Simulation summary

Mg2ZrAg (P4/mmm); r2SCAN meta-GGA; bulk modulus B: 69 GPa
CaCu4Au (F-43m); r2SCAN meta-GGA; imaginary dielectric function ε2 (interband only) at 0.5 eV: 43; imaginary dielectric function ε2 (interband only) at 0.75 eV: 45; imaginary dielectric function ε2 (interband only) at 1 eV: 41; imaginary dielectric function ε2 (interband only) at 1.25 eV: 31; imaginary dielectric function ε2 (interband only) at 1.5 eV: 18; imaginary dielectric function ε2 (interband only) at 2 eV: 14
Sr8ZnBi5 (I-4); r2SCAN+rVV10; ρλ product along the least favorable axis: 288 ×10⁻¹⁶ Ω m²; spin polarization of the current: 100 %
DyY3V4O16 (C222); HSE06 hybrid DFT (remark: 4f levels left out); calculated band gap: 4.49 eV